Simulation summary

* Y6Ti21C26 (Fm-3m): DFT-r2SCAN (remark: the magnetic order is undecided) total magnetic moment per atom 0.02 Bohr magnetons per atom
* K2O2 (P-62m): DFT-r2SCAN total magnetic moment per atom 0.00 Bohr magnetons per atom
* orthorhombic KCuZrSe₃ (No. 63): DFT-r2SCAN total magnetic moment per atom 0.00 Bohr magnetons per atom
* cubic LaMgCo₄ (No. 216): DFT-r2SCAN total magnetic moment per atom 0.88 Bohr magnetons per atom
* tetragonal CuSiO₃ (No. 127): r2SCAN+U+rVV10 total magnetic moment per atom 0.00 Bohr magnetons per atom
* monoclinic Nb₅C₂ (No. 15): DFT-r2SCAN total magnetic moment per atom 0.00 Bohr magnetons per atom
* tetragonal CaCu₂O₄ (No. 88): r2SCAN+U+rVV10 total magnetic moment per atom 0.00 Bohr magnetons per atom
* rhombohedral LiVB₃ (No. 166): DFT-r2SCAN total magnetic moment per atom 0.00 Bohr magnetons per atom
* AuReN2 (P63/mmc): DFT-r2SCAN total magnetic moment per atom 0.00 Bohr magnetons per atom
* orthorhombic NdCoGa (No. 62): DFT-r2SCAN (remark: 4f moments left out) total magnetic moment per atom 0.00 Bohr magnetons per atom
* Ti3Re2NiCu3 (I4mm): DFT-r2SCAN total magnetic moment per atom 0.00 Bohr magnetons per atom
* tetragonal ordered Ba₀.₅Sr₀.₅H₂ (No. 123): DFT-r2SCAN total magnetic moment per atom 0.00 Bohr magnetons per atom
* trigonal BaSe₃S₄ (No. 143): r2SCAN+rVV10 total magnetic moment per atom 0.00 Bohr magnetons per atom
* monoclinic LaV₃O₉ (No. 11): DFT-HSE06 total magnetic moment per atom 0.00 Bohr magnetons per atom
* monoclinic K₅NbO₅ (No. 15): DFT-r2SCAN total magnetic moment per atom 0.00 Bohr magnetons per atom
* triclinic ZrWTeO₈ (No. 1): DFT-r2SCAN total magnetic moment per atom 0.00 Bohr magnetons per atom